DFT results

PET-MAD-S 1.6 (machine-learned potential) run on Ru11Ta (R32) finished: softest optical mode frequency at q = 0 (negative if unstable) = 99.63 cm⁻¹
PET-OMat-S (machine-learned potential) run on AlW (Cmmm) finished: atomic volume = 15 Å3/atom
DFT (PBE) run on TiSnBa2O6 (Amm2), uniaxially strained by +1% along [001] finished: harmonic average of the effective mass of holes over crystal directions = 1.099 m_0
revPBE run on NbBiLi2O6 (R3) (remark: doubtful) finished: harmonic average of the effective mass of holes over crystal directions = 2.930 m_0
PET-MAD-S 1.6 (machine-learned potential) run on Cs2FCl (R-3m) finished: E_form = -2.5 eV atom⁻¹
PET-OMat-S (machine-learned potential) run on BiScNa2Sb (P4/nmm) finished: atomic volume = 31 Å3/atom
vdW-DF-cx run on RuCu2Al6 (I4/mmm), at 1.5 GPa finished: density of electronic states g(E) within roughly 0.2 eV on either side of the Fermi level = 0.430 states/eV per atom
LAK run on NiCs2O2 (I4/mmm), at the lattice parameters of Rb2NiO2 finished: largest on-site spin moment = 1.310 μ_B
DFT (PBE) run on NiO (nickel oxide) (Fm-3m) finished: a-axis lattice constant = 4.213 angstrom, mass density = 6.633 g/cm³, ⟨dNN⟩ = 2.107 angstrom, shortest center-to-vertex distance in the O coordination polyhedron = 2.107 angstrom, longest center-to-vertex distance in the O coordination polyhedron = 2.107 angstrom [observed: a = 4.181 Å (cubic, powder, 298 K, crystallite size 13.6 nm, X-ray diffraction), density 6.8 g/cm³ (NaCl type, pycnometry)]
PBE+D3(BJ) run on CuBr (copper(I) bromide) (P6_3/mmc) finished: E_form = -0.3 eV atom⁻¹ [observed: CuBr (F-43m): formation enthalpy -104.6 kJ/mol (298 K)]
rev-vdW-DF2 run on Sc2GeSb2Se7 (P-3m1), +1.5% (0001) biaxial strain, out-of-plane dimension fixed (remark: doubtful) finished: harmonic average of the effective mass of holes over crystal directions = 0.806 m_0
PBE+D3(BJ) run on MoWS4 (Pm) finished: a-axis lattice constant = 5.685 angstrom, lattice parameter b = 3.186 angstrom, c-axis lattice parameter = 11.74 angstrom, mass density = 6.409 g/cm³, ⟨dNN⟩ = 2.409 angstrom, lattice angle β of the conventional cell = 96.24 degrees
HSE06 hybrid DFT run on ZrNBr (zirconium nitride bromide), 2D form, both in-plane lattice constants changed by +2% finished: valence band maximum below the vacuum level = 7.0 eV
PET-OMAD-S (machine-learned potential) run on HgZn3S4 (Pm), +3% biaxial strain in the (010) plane (remark: without LO-TO splitting) finished: highest optical phonon frequency at Γ = 319 cm⁻¹
r2SCAN+D3(BJ) run on GaInZn3O6 (R3m) finished: harmonic average of the effective mass of holes over crystal directions = 1.089 m_0
r2SCAN meta-GGA run on PdPt2IrSi4 (Pm), biaxial ε∥ = -1%, (001) plane finished: a-axis lattice constant = 5.468 angstrom, lattice parameter b = 3.526 angstrom, c-axis lattice parameter = 6.064 angstrom, mass density = 11.38 g/cm³, ⟨dNN⟩ = 2.406 angstrom, shortest center-to-vertex distance in the Pd coordination polyhedron = 2.406 angstrom